First-principles data

Calculations on B$_2$CoNi (Amm2, no. 38) (at 12 GPa) with DFT (PBEsol) yield a resistivity at 300 K of 13.5 μΩ cm. With DFT (r2SCAN), we obtain for TaMo3CN (Imm2) a resistivity at 300 K of 35.1 μΩ cm. With DFT (PBEsol), we obtain for RhNiP (F-43m) a resistivity at 300 K of 10.4 μΩ cm. With DFT (PBEsol), we obtain for AgScSn (P6$_3$mc, no. 186) (remark: doubtful) a resistivity at 300 K of 28.3 μΩ cm. With DFT (PBEsol), we obtain for Hf$_2$N$_4$TiZr (Pmm2, no. 25) a resistivity at 300 K of 18.2 μΩ cm. With DFT (r2SCAN), we obtain for Hf4InB2P (P-6m2) a resistivity at 300 K of 47.2 μΩ cm. Calculations on Heusler Au$_2$InZr with DFT (PBEsol) yield a resistivity at 300 K of 25.0 μΩ cm. Calculations on Al$_4$CuRu$_3$ (P4/mmm, no. 123) with DFT (r2SCAN) yield a resistivity at 300 K of 10.2 μΩ cm. With DFT (PBEsol), we obtain for Ag$_3$Mg (Pmmm, no. 47) a resistivity at 300 K of 3.4 μΩ cm. With DFT (PBEsol), we obtain for AgPd$_2$Pt (P4/mmm, no. 123) a resistivity at 300 K of 6.4 μΩ cm. With DFT (PBEsol), we obtain for Ta4W3 (P6/mmm) a resistivity at 300 K of 29.8 μΩ cm. Calculations on Ag$_2$GaZn (I$\bar{4}$m2, no. 119) with DFT (PBEsol) yield a resistivity at 300 K of 13.0 μΩ cm. With DFT (r2SCAN), we obtain for HfMgZn$_2$ (Fm$\bar{3}$m, no. 225) a resistivity at 300 K of 12.6 μΩ cm. With DFT (r2SCAN), we obtain for fcc Ir (Fm-3m) (-1.6% biaxial strain in the (111) plane) a resistivity at 300 K of 4.3 μΩ cm. In the lab, unstrained Ir (Fm-3m) shows a resistivity of 5.3 μΩ cm (298 K, near room temperature). Calculations on B$_2$C$_2$Lu (I4/mcm, no. 140) with DFT (PBEsol) yield a resistivity at 300 K of 14.9 μΩ cm. With DFT (r2SCAN), we obtain for Nb$_6$TaZn (I4/mmm, no. 139) (remark: doubtful) a resistivity at 300 K of 76.6 μΩ cm. With DFT (PBEsol), we obtain for AuNi$_5$Sn$_2$ (Amm2, no. 38) a resistivity at 300 K of 12.2 μΩ cm. Calculations on Al$_2$SiTi (Cmcm, no. 63) with DFT (r2SCAN) yield a resistivity at 300 K of 34.0 μΩ cm. Calculations on Mo$_3$W$_4$ (R3m, no. 160) with DFT (PBEsol) yield a resistivity at 300 K of 5.9 μΩ cm. Calculations on Nb$_5$Ta (Cmmm, no. 65) with DFT (PBEsol) yield a resistivity at 300 K of 19.0 μΩ cm. Calculations on PPt$_3$Sr (I4mm, no. 107) with DFT (PBEsol) yield a resistivity at 300 K of 58.0 μΩ cm. With DFT (PBEsol), we obtain for AlOZr$_6$ (R$\bar{3}$, no. 148) a resistivity at 300 K of 113.3 μΩ cm. Calculations on NbSnTi$_2$ (Fm$\bar{3}$m, no. 225) with DFT (r2SCAN) yield a resistivity at 300 K of 33.3 μΩ cm. With DFT (PBEsol), we obtain for CuLaP (P6$_3$/mmc, no. 194) (lattice fixed to that of LaRhP) a resistivity at 300 K of 55.9 μΩ cm.